First-principles data

Within ωB97M-V/SMD//B3LYP-D4 with no outer waters, [Co(H2PO4)2(H2O)4] in aqueous solution (octahedral, quartet, ligand bound by 2 phosphoryl O, protonated at phosphoryl O ×4; ligand, in any protonation state: phosphate) is found to have a lowest Wiberg bond order from Co to the ligand's phosphoryl O of 0.17, a highest Wiberg bond order from Co to the ligand's phosphoryl O of 0.18, a smallest Co–O(water) Wiberg bond index (WBI) of 0.15 and a largest Co–water Wiberg bond order of 0.16.